DFT results

crystal & case & theory & remark & ¹⁷O quadrupole coupling C_Q (eQV_zz/h) [MHz] \\
\hline
a-InGaZnO₄ at a low density of 5.53 g/cm³ & O atom (bonded to 2 In and 1 Ga at 1.91 to 2.13 Å), melt-quench model no. 6, without defects & r2SCAN with semicore states & such values missed their lab check; a learned potential made the glass & 4.76 \\